First-principles data

Task: estimate the r²SCAN+D3(BJ)-ATM result for $\mathrm{Sn_{Bi}}$ (site 2 of 2) in BaBiO$_{3}$ (barium bismuthate) (space group R3) (substituted fraction x = 1/8).
Answer: total spin moment per cell 1 μB and maximum spin magnetic moment on a single atom 0.145 μB

Q: What does r²SCAN+D3(BJ)-ATM give for neutral $\mathrm{V_{Si}}$ (site 1 of 2) in In$_{2}$SiO$_{5}$ (space group P$\bar{1}$) (32-site supercell)?
A: The total spin moment per cell is 4 μB and the maximum spin magnetic moment on a single atom is 0.954 μB.

Q: What does PBEsol give for $\mathrm{Ru_{Ca}}$ in fluorite calcium fluoride (substituted fraction x = 1/8)?
A: The total spin moment per cell is 4 μB and the maximum spin magnetic moment on a single atom is 3.207 μB.

Q: What does TASK give for Pb substituting for Bi in SrBi2Al2O7 (space group R32) (1 in 8)?
A: The total spin moment per cell is 0.997 μB and the maximum spin magnetic moment on a single atom is 0.197 μB.

Task: estimate the r²SCAN+D3(BJ)-ATM result for a neutral Rh vacancy in AgRhF4 (space group P21/c) (24-atom cell).
Answer: total spin moment per cell 2.997 μB and maximum spin magnetic moment on a single atom 0.447 μB

Task: estimate the TM result for Ca substituting for Te in TeO3 (space group R-3c) (1 in 8).
Answer: total spin moment per cell 4 μB and maximum spin magnetic moment on a single atom 0.381 μB

Task: estimate the r2SCAN result for $\mathrm{Sb_{S}}$ in chalcopyrite copper gallium sulfide (substituted fraction x = 1/16) (remark: doubtful).
Answer: total spin moment per cell 0.111 μB and maximum spin magnetic moment on a single atom 0.025 μB

Task: estimate the vdW-DF-cx result for $\mathrm{Bi_{Te}}$ in ordered W$_{0.5}$Mo$_{0.5}$Se$_{1.5}$Te$_{0.5}$ (space group P$\bar{3}$m1) (substituted fraction x = 1/8) (remark: doubtful: the moment doesn't fit the electron count, so bands are partly filled on this k-mesh).
Answer: total spin moment per cell 0.616 μB and maximum spin magnetic moment on a single atom 0.069 μB